Calculated properties

Ta2In3 intermetallic in P4/m, tetragonal was studied in PBE, where its density of states within about 0.2 eV of the Fermi level equals 0.562 states/eV per atom. MoReS4 in R3m (at 1.5 GPa) was studied in vdW-DF-cx, where its density of states within about 0.2 eV of the Fermi level equals 0.622 states/eV per atom. Within PBE, the manganese cobalt arsenide MnCoAs in Pmm2, orthorhombic is found to have a density of states within about 0.2 eV of the Fermi level of 0.623 states/eV per atom, a spin polarisation near the Fermi level of -47.93 % and a largest spin moment on one atom of 2.635 μB. Hf2Cr3CN4 in R-3m (on the lattice of Hf2Ti3CN4) was studied in PBEsol, where its density of states within about 0.2 eV of the Fermi level equals 0.508 states/eV per atom, its spin polarisation near the Fermi level equals 46.96 % and its largest spin moment on one atom equals 2.649 μB.